crystal	symmetry	theory	result
SnCoAc2O6	C2/m, no. 12	r2SCAN+U	spacing between the uppermost valence band and the next one of like spin 0.12 eV
PdCo2Rb2S4	C2/m, no. 12	DFT (r2SCAN)	spacing between the uppermost valence band and the next one of like spin 0.17 eV
KAg2Se2O6	P-1, no. 2	DFT (r2SCAN)	spacing between the uppermost valence band and the next one of like spin 0.13 eV
Sc2MnMg2S6	C2/m, no. 12	DFT (r2SCAN)	spacing between the uppermost valence band and the next one of like spin 0.49 eV
GaCoAg2F7 weberite	-	r2SCAN+U	spacing between the uppermost valence band and the next one of like spin 0.06 eV
NiCd2Rb3F9	P-3m1, no. 164	r2SCAN+U	spacing between the uppermost valence band and the next one of like spin 0.07 eV
MoAl2F9	P-3m1, no. 164	r2SCAN+U	spacing between the uppermost valence band and the next one of like spin 0.06 eV
KLiMnS2	I-4m2	DFT (r2SCAN)	spacing between the uppermost valence band and the next one of like spin 0.68 eV
CdGdRbS3	Cmcm, no. 63	r2SCAN+rVV10	spacing between the uppermost valence band and the next one of like spin 0.00 eV
Bi2CoO7S	Pbcm, no. 57	r2SCAN+U+rVV10	spacing between the uppermost valence band and the next one of like spin 0.00 eV
CoCsS2	C2/m, no. 12	r2SCAN+rVV10	spacing between the uppermost valence band and the next one of like spin 0.00 eV
WICl3	C2/m, no. 12	r2SCAN+U+rVV10	spacing between the uppermost valence band and the next one of like spin 0.02 eV
MoGaMgO4	Imma, no. 74	r2SCAN+U	spacing between the uppermost valence band and the next one of like spin 0.00 eV
Cu3O2F2	P21/c, no. 14	DFT (r2SCAN)	spacing between the uppermost valence band and the next one of like spin 0.00 eV
FrNaHgF6	P312	DFT (r2SCAN)	spacing between the uppermost valence band and the next one of like spin 0.00 eV
CuMg30VO32	Pmmm	r2SCAN+U	spacing between the uppermost valence band and the next one of like spin 0.22 eV; separation of the valence-band edges of the two spin channels 0.02 eV
Fe4Y2Ba6O15	P2/c, no. 13	r2SCAN+U	spacing between the uppermost valence band and the next one of like spin 0.00 eV
PuIn2AcTe4	P2/m, no. 10	r2SCAN+rVV10	spacing between the uppermost valence band and the next one of like spin 0.35 eV
Rb7GdFe6O2(PO4)8	P-1	r2SCAN+U	spacing between the uppermost valence band and the next one of like spin 0.12 eV; separation of the valence-band edges of the two spin channels 0.11 eV
GdEu2SbO6	I4/m, no. 87	DFT (r2SCAN)	spacing between the uppermost valence band and the next one of like spin 0.00 eV
IrBiF8	P21/m, no. 11	r2SCAN+rVV10	spacing between the uppermost valence band and the next one of like spin 0.43 eV
Fe2AgSr2N3	C2/c, no. 15	DFT (r2SCAN)	spacing between the uppermost valence band and the next one of like spin 0.01 eV
CoWP2O8	P21/m, no. 11	r2SCAN+U	spacing between the uppermost valence band and the next one of like spin 0.48 eV
Li3MnSbO6	C2	r2SCAN+U	spacing between the uppermost valence band and the next one of like spin 0.01 eV
C3H3LiMnO6	P213, no. 198	r2SCAN+U+rVV10	spacing between the uppermost valence band and the next one of like spin 0.00 eV
Co2MgAgF8	Amm2, no. 38	r2SCAN+U	spacing between the uppermost valence band and the next one of like spin 0.06 eV
PuK2Se3	C2/m, no. 12	r2SCAN+rVV10	spacing between the uppermost valence band and the next one of like spin 0.01 eV
ReAg3Br2F6	C2/m, no. 12	DFT (r2SCAN)	spacing between the uppermost valence band and the next one of like spin 0.09 eV
ScCoAgCl6	P-31c, no. 163	r2SCAN+U	spacing between the uppermost valence band and the next one of like spin 0.00 eV
C16H24CoN2O14S2	P-1, no. 2	r2SCAN+rVV10	spacing between the uppermost valence band and the next one of like spin 0.10 eV; separation of the valence-band edges of the two spin channels 0.59 eV
MnMgLa2O6	C2/m, no. 12	r2SCAN+U	spacing between the uppermost valence band and the next one of like spin 0.00 eV
MnZnSi4O10	P4/ncc, no. 130	r2SCAN+U	spacing between the uppermost valence band and the next one of like spin 0.00 eV